Formula; Space group; System; Theory; Remark; Result
delafossite PdCoO2; R-3m, rhombohedral; -; LDA; doubtful; "mean density of states in a window of roughly ±0.2 eV centred on EF 0.160 states/eV per atom; average band velocity magnitude at EF 5.199 10⁵ m/s"
ordered W0.5Mo0.5Si2; -; film with its surfaces parallel to the (010) planes, thickness ≈ 8 Å, indexed as {001} in the underlying tetragonal cell, As substituted for the outermost Si; PBEsol; doubtful; mean density of states in a window of roughly ±0.2 eV centred on EF 0.756 states/eV per atom
CaSi2; -; film with its surfaces parallel to the (11-20) planes, ≈10-Å-thick layer; PBE; -; mean density of states in a window of roughly ±0.2 eV centred on EF 0.265 states/eV per atom
AuGa(001) surface; Pnma, orthorhombic; 9.4 Å thin film; r2SCAN; doubtful; mean density of states in a window of roughly ±0.2 eV centred on EF 0.373 states/eV per atom
RuRhAl2; P4/mmm; (110) surface, 10.6 Å film; PBE; -; mean density of states in a window of roughly ±0.2 eV centred on EF 0.678 states/eV per atom
IrPtAu2(11-20) surface; P-6m2, hexagonal; 6.9 Å thin film; PBE; -; mean density of states in a window of roughly ±0.2 eV centred on EF 0.962 states/eV per atom
MnBiInTe4; R3m; -; LDA; -; "mean density of states in a window of roughly ±0.2 eV centred on EF 0.400 states/eV per atom; spin polarization near EF 11.82 %; maximum local spin moment 4.462 μB"
Zr3SnS8; P-3m1, trigonal; two-dimensional structure, 1-layer slab; WC; -; mean density of states in a window of roughly ±0.2 eV centred on EF 0.069 states/eV per atom
TiVO4; Cmmm, orthorhombic; -; RPBE; -; "mean density of states in a window of roughly ±0.2 eV centred on EF 0.466 states/eV per atom; spin polarization near EF 99.90 %; maximum local spin moment 0.927 μB"
NbReSi; P-62m, hexagonal; -; r2SCAN; -; mean density of states in a window of roughly ±0.2 eV centred on EF 0.643 states/eV per atom
FeB-type TiSi(001) surface; Pnma, orthorhombic; 10.0 Å thin film; PBEsol; -; mean density of states in a window of roughly ±0.2 eV centred on EF 0.861 states/eV per atom
TiSi2-type TiGe2(010) surface; -; 10.7 Å thin film; PBEsol; -; mean density of states in a window of roughly ±0.2 eV centred on EF 0.536 states/eV per atom